Computed values

1. uncovered Si₀.₇₅Ge₀.₂₅(001) growth surface with 2×1 surface symmetry, reaction SiH2Cl2(g) → SiHCl2* + H* (dissociative adsorption) at the two atoms of one dimer (bare Si and bare Si), cell cross-section 2.41 nm² parallel to the surface: r²SCAN+rVV10 (remark: this method missed its lab check on barriers; one random arrangement of the alloy) activation energy from the adsorbed state 0.20 eV, ΔE_TS with reactants at infinite separation as reference -0.24 eV, E_a,rev 2.11 eV, overall reaction barrier, maximum energy rise from any state to a subsequent state 0.20 eV
2. Mn_5 cluster on TiN(111) with NH at 100% of the next-layer N sites, minimum-energy configuration found, non-reacted with the surface: r²SCAN+rVV10 (remark: this method missed its lab check; a larger cell may hold a lower, longer shape; rests on an intact structure that is metastable against reacting with the surface; an idealized termination) per-atom dissociation energy of the supported cluster into isolated adatoms -0.03 eV, energy to remove one atom from the cluster as an isolated adatom -0.30 eV, average energy per atom needed to remove all atoms of the cluster from the surface to vacuum as free atoms 2.25 eV, E_3 + E_2 − E_N (adsorbed clusters, N the total number of atoms) -0.57 eV
3. cubic indium phosphide (InP) in F-43m, no. 216, slip by 1/2[110] on (001), interplanar spacing 1.48 Å at the slip plane: HSE06 on r²SCAN geometries (remark: not checked against measurements) unstable SFE with out-of-plane relaxation only 2054 mJ/m²
4. α-cristobalite SiO₂ (101) with silanol number α_OH = 4.9 nm⁻² (single silanols), Hf atom (in C7H11HfN; bonded to N and 5 C, and to 2 O of the surface) of the adsorbed product of the step O-Hf(C5H5)(NMe2)2* + H → O-Hf(C5H5)(NMe2)* + HNMe2 (earlier: HfCp(NMe2)3 binds at O-H and loses NMe2 as HNMe2), adsorbate coverage of 0.61 per nm²: r²SCAN on r²SCAN+rVV10 geometries (remark: the product may have lower forms) Hf Bader charge (ground state) 2.04 e, Hf Bader charge (core-hole state, incl. hole charge) 2.10 e, ground-state local spin moment of Hf 0.73 μ_B, Hf local spin moment in the core-ionized state 0.98 μ_B, increase in the adsorbate's Bader electron population with the core hole (an overestimate of the charge transfer) 0.26
5. amorphous phase of In-Ga-Zn-O with 1:3:6 cation stoichiometry, Zn atom (bonded to 4 O; 3.21 Å from the defect) at an O vacancy (charge 0; the missing O was bonded to 1 In and 2 Zn; nearest metals Zn at 1.6 Å, Zn at 1.7 Å, In at 1.9 Å, Zn at 3.0 Å and Zn at 3.0 Å): LAK on r²SCAN geometries (remark: such values missed their lab check; a learned potential made the glass; the sign means little, as η is near 1) ⁶⁷Zn NMR quadrupolar coupling parameter C_Q 20.4 MHz
6. elementary step C₂H₂* → CHC* + H* on NiAl(110) (Al/Ni termination, I precoverage 3.2 nm⁻²), 0.94 nm² of surface per periodic cell: RPBE//rev-vdW-DF2 (remark: the barrier may be too high, as the path starts above the reactants' lowest state) barrier height from the adsorbed reactant to the transition state 1.67 eV, E_a,rev (from separately adsorbed products) 1.00 eV, ΔE_a,app (covered − clean), with gas-phase reference states 0.02 eV
7. gaseous BEtCl, name: chloro(ethyl)boron: PBE0-D3(BJ)//ωB97X-D3(BJ) IP_ad 6.65 eV
8. orthorhombic Hf0.5Zr0.5O2 between W(001) electrodes, W atom (bonded to 8 W at 2.55 to 3.27 Å and 2 Hf at 2.80 to 3.18 Å; in the electrode's outer plane that the polarization points towards) in a stack: r²SCAN (remark: one small model of the interface) W Bader charge (ground state) -0.65 e